Simulation summary

| formula | symmetry | system | method | remark | result |
|---|---|---|---|---|---|
| amorphous Si₃N₄ surface with 4.3 NH₂ and 4.3 NH groups per nm² | - | surface Si atom (bonded to 3 N, and to F of the adsorbate; 1.9 Å below the adsorbate-free surface's top heavy atom) beside reacted XeF2 (split into Xe (with no bond to the surface) and 2 × F (on Si)), coverage 0.86 per nm² | HSE06 ΔSCF on r²SCAN+rVV10 geometries | its lab check passed, but had no case like this; one small patch, and a learned potential made the glass; the surface is metastable, as it has a lower form; other products may be lower | silicon 2p3/2 ionisation energy referred to the adsorbate-free surface's vacuum level after calibration against a single measured line 106.40 eV; XPS chemical shift of Si 2p3/2 from the substrate component 1.13 eV |
| the Σ5 (740)/(810)[001] asymmetric tilt grain boundary in fcc Al | - | - | RPBE | the same calculation in r2SCAN missed its lab check | excess energy of the grain boundary per unit area 0.500 J m-2 |
| one extra Zn atom in organosilicate glass (SiCOH) with a 1:1 methyl:Si ratio | - | Fermi level at mid-gap | r²SCAN+rVV10 on r²SCAN geometries | not checked against measurements; the glass is a bond-switching model; no lower charge was tried | energetically favored charge state 0.00 e |
| Cl-atom loss on electron ionization of gaseous ZrCl(NH₂)₃ (products: Zr(NH₂)₃⁺ + Cl + 2 e⁻) | - | - | PBE0-D3(BJ)//ωB97X-D3(BJ) | not checked against measurements | thermodynamic threshold energy at 0 K 10.89 eV |
| elemental silver | Fm3̄m, cubic | substitutional Ga-In pair (both on Ag sites), 108-site supercell, 3.06 Å apart, on lattice sites 2.90 Å apart, sharing 4 host neighbours | r²SCAN | this method missed its lab check on indium's pairs in Cu and Ag | binding energy E_b (positive values indicate an attractive interaction) -0.048 eV |
| dissociative electron attachment to gas-phase YCl₃(AsH₃) yielding Cl⁻ and YCl₂(AsH₃) | - | - | CCSD(T)//ωB97X-D3(BJ) | not checked against measurements | thermodynamic threshold energy at 0 K 2.18 eV |
| [Hf(H₃SiO₄)(OH)(H₂O)₅]²⁺(aq) | - | distorted pentagonal bipyramidal, singlet, ligand bound by 1 O, protonated at O ×3; ligand, in any protonation state: silicate | ωB97M-V/SMD//B3LYP-D4 with no outer waters | - | E_HOMO -11.281 eV; ε_LUMO (orbital may be diffuse) 0.287 eV; continuum-model energy of solvation -996.5 kJ/mol; dipole moment (origin at the center of mass) 21.88 D |
| amorphous Ga-Zn-O with Ga:Zn = 5:1 | - | O atom (bonded to 3 Ga at 1.86 to 1.92 Å) (the highest in coupling of 3 such), defect-free, quenched sample 2 | r²SCAN with semicore states | such values missed their lab check; a learned potential made the glass | nuclear quadrupole coupling constant C_Q of ¹⁷O 6.18 MHz |
| SrZn₅ | Pnma, orthorhombic | r2SCAN structure, axes b < c < a | HSE06 | - | Sharvin conductance per unit area through the (111) plane 0.387 ×10¹⁵ S/m² |
| Ir(fcc)/Mo(bcc, 7 ML)/Ir(fcc) stack in the (111)/(110)/(111) orientation | - | listed from the bottom up, matched at 15:14:15 surface cells, strained by up to 1.4%, each crystal's close-packed rows turned from the last one's by 11° then 11°, the two leads aligned | RPBE | the same calculation in r2SCAN missed its lab check; an idealized interface | Mo/upper Ir interface work of adhesion 4.42 J m-2 |
| the reaction C2H2* → 2 CH* on Si-terminated TaSi2(10-12) | - | - | optB88-vdW//rev-vdW-DF2 | the same calculation in rev-vdW-DF2 missed its lab check | energy barrier for the surface reaction from the adsorbed initial state 0.83 eV; E_TS − E(gas-phase reactant) -1.74 eV |
| aluminum nitride | - | point defect As_N, charge +1, 1 unpaired electron, no free-carrier scattering, 1e20 defects/cm³ | PBEsol (partly with r²SCAN force constants) + T-matrix and Boltzmann transport | the same calculation in r2SCAN missed its lab check on dopants that give free carriers; the defect's scattering is probably a little low; leaves out scattering by the defect's spin or reorientation; from a small supercell, whose images affect the defect strongly; sensitive to a small gap between the defect's levels | mean defect-induced phonon scattering rate at 2 THz 20 ns⁻¹; mean defect-induced phonon scattering rate at 3 THz 440 ns⁻¹; mean defect-induced phonon scattering rate at 4 THz 400 ns⁻¹; mean defect-induced phonon scattering rate at 6 THz 170 ns⁻¹; mean defect-induced phonon scattering rate at 8 THz 180 ns⁻¹; mean defect-induced phonon scattering rate at 12 THz 160 ns⁻¹ |
| slab model of the orthorhombic Pbcn ZrO₂ (101) surface (free-standing, 7 cation layers) | - | indexed on a 5.0 × 5.6 × 5.2 Å cell, bare | r²SCAN+rVV10 | not checked against measurements; the Pbcn crystal isn't quite a minimum | average cation Bader charge in cation layer 1 (counted from the surface with the higher vacuum level) 2.62 e; average cation Bader charge in cation layer 2 (counted from the surface with the higher vacuum level) 2.66 e; average cation Bader charge in cation layer 3 (counted from the surface with the higher vacuum level) 2.67 e; average cation Bader charge in cation layer 4 (counted from the surface with the higher vacuum level) 2.69 e; average cation Bader charge in cation layer 5 (counted from the surface with the higher vacuum level) 2.68 e; average cation Bader charge in cation layer 6 (counted from the surface with the higher vacuum level) 2.67 e |
| Cu2O(100) with 5.6 bridging OH per nm² (a model of copper's native oxide) | - | reaction C6H11* + H2O → C6H12O + H* at a full inhibitor layer of 3-hexyne (bound by hexyne + H* → C6H11*; 2.8 per nm²), 1.43 nm² cell | optB88-vdW//r²SCAN+rVV10 | r2SCAN+rVV10 missed its lab check on layers' densities and losses; a higher saddle may lie on the way | surface reaction barrier starting from the adsorbed state 2.11 eV; ΔE_TS (vs. separated reactants) 1.58 eV |
| polar orthorhombic Hf₀.₅Zr₀.₅O₂ (space group 29) with cation-site Ca at 6.25% and compensating O vacancies on 3.12% of the O sublattice | - | stress-free, one quasi-random Hf15Zr15Ca2O62 cell | r²SCAN | not checked against measurements | K_VRH 203 GPa; modulus of rigidity (Hill average) 97 GPa |
| a shorted capacitor of tetragonal (P4mm) BaTiO3 (001) between Ru-ended RuAl(001) electrodes | - | 17 cation planes thick, ending in TiO2, CsCl-type RuAl strained to fit the film, abrupt single-domain model | LDA on r²SCAN+rVV10 geometries | not checked against measurements; the electrode is strained by up to 5.9%; carriers spilled into the film in r2SCAN+rVV10, so barriers and fields reflect a pinned band edge, not the interface | out-of-plane E-field in the film (negative if depolarizing) -1.9 MV/cm |